Computed values

| Formula | Case | Method | Remark | Result |
|---|---|---|---|---|
| otherwise H-covered Si(111) | reaction SiH3Cl(g) → SiH2Cl* + H* (dissociative adsorption) at two neighbouring top atoms (bare Si and bare Si), 1.15 nm² cell | rev-vdW-DF2//r²SCAN+rVV10 | not checked against measurements | adsorption energy before reaction (negative if bound) -0.30 eV; E(product) − E(separated reactants) -2.55 eV |
| α-cristobalite SiO2(101) with 4.9 single Si-OH groups per nm² | reaction O-Ta(NMe2)4* + H2O → O-Ta(NMe2)3(OH)* + HNMe2 (co-reactant's ligand exchange; following O-H* + Ta(NMe2)5 → O-Ta(NMe2)4* + HNMe2; the grafted Ta is bonded to one O of the surface), 1.63 nm² simulation cell | RPBE//r²SCAN+rVV10 | not checked against measurements | adsorption energy before reaction (negative if bound) -0.34 eV; energy of reaction between isolated reactants and isolated products -0.89 eV; energy of the separated products relative to the separated reactants, at the best site found -1.23 eV; product-complex energy relative to the separated reactants (products adsorbed, not yet desorbed) -0.89 eV; product desorption energy 0.00 eV |